DFT results

Compound	Theory	Remark	Log10 of the backward rate constant in s⁻¹ (300 °C, per site at unit coverages)	Log10 of the reaction probability per collision from the gas (300 °C)
SiCl3F_ad → SiCl3_ad + F_ad on RhSi(011) (MnP-type, Si-terminated, axes b < a < c)	harmonic transition-state theory on RPBE//rev-vdW-DF2	further bonds break past the saddle	-5.0	-17.7